Computed values

O5SiTi2 (space group No. 141)
functional: r²SCAN+U
ΔHf: -3.16 eV/atom

Al2TaVW4 (space group No. 115)
functional: DFT (r2SCAN)
ΔHf: -0.15 eV/atom

BaO6OsRb2 (space group No. 225)
functional: DFT (r2SCAN)
ΔHf: -1.79 eV/atom

AlIr2Sc (space group No. 225)
functional: DFT (r2SCAN)
ΔHf: -1.09 eV/atom